| Formula | Space group | Case | Functional | Remark | Electron work function [eV] | experiment |
|---|---|---|---|---|---|---|
| Al2RhRu (1 1 0) surface | P4/mmm | 10.5 Å film | LDA | - | 5.01 | - |
| Au2Sr (11-20) surface | P6/mmm | 7.2 Å film | WC | - | 3.31 | - |
| Ta3Zr2 (0001) surface | R-3m | 14.6 Å film | PBEsol | - | 3.14 | - |
| CrTiC2 (11-20) surface | R-3m | 4.4 Å film | LDA | doubtful | 4.60 | - |
| AgCuS2 | P21/c | (010) surface, 9.5 Å film | PBEsol | - | 5.56 | - |
| gray antimony (Sb) | - | (11-20) surface plane, 8.8 Å film | PBE | - | 4.32 | Sb (A7, R-3m): work function 4.56 eV (photoelectric) |
| MoWC (11-20) surface | P3m1 | 6.1 Å film | WC | - | 4.01 | - |
| V2CN (1 1 0) surface | P4/mmm | 10.3 Å film | r2SCAN | - | 4.12 | - |